At the ωB97X-D3(BJ) level, gaseous TaCl4(OPh)⁻ (doublet, anion of: tetrachloro(phenoxo)tantalum) shows a vibrational zero-point energy of 2.713 eV.
According to ωB97X-D3(BJ), gaseous Ni(O)H (name: hydridooxonickel) (remark: a ground state's spin is unsure) has a vibrational zero-point energy of 0.172 eV.
According to ωB97X-D3(BJ), gaseous SnHCl3 (name: trichlorohydridotin) has a vibrational zero-point energy of 0.296 eV, a min. harmonic vib. freq. of 111 cm^-1 and a highest normal-mode frequency (harmonic) of 2059 cm^-1.
According to ωB97X-D3(BJ), gaseous CrOBr2⁺ (doublet, cation of: dibromooxochromium) has a vibrational zero-point energy of 0.146 eV.
According to ωB97X-D3(BJ), gaseous Ta(NEtMe)⁻ (quartet, anion of: (ethylmethylamido)tantalum) has a vibrational zero-point energy of 2.964 eV.
At the ωB97X-D3(BJ) level, gaseous MoI2 (name: molybdenum diiodide) shows a vibrational zero-point energy of 0.033 eV.
According to ωB97X-D3(BJ), gaseous ZrFCl2⁺ (singlet, cation of: dichlorofluorozirconium) has a vibrational zero-point energy of 0.130 eV.
According to ωB97X-D3(BJ), gaseous SiH(vinyl) (name: hydrido(vinyl)silicon) has a vibrational zero-point energy of 1.335 eV, a min. harmonic vib. freq. of 117 cm^-1 and a highest normal-mode frequency (harmonic) of 3213 cm^-1.
According to ωB97X-D3(BJ), gaseous GeF⁺ (singlet, cation of: fluorogermylidyne radical) has a vibrational zero-point energy of 0.051 eV and an ω_harm of 819 cm^-1.
At the ωB97X-D3(BJ) level, gaseous Si(iPr)F2⁺ (singlet, cation of: difluoro(isopropyl)silicon) shows a vibrational zero-point energy of 2.741 eV.
At the ωB97X-D3(BJ) level, gaseous HfH2F (name: fluorodihydridohafnium) (remark: a structure keeps a stray imaginary mode) shows a vibrational zero-point energy of 0.305 eV.
According to ωB97X-D3(BJ), gaseous MgHCl (name: chlorohydridomagnesium) has a vibrational zero-point energy of 0.175 eV.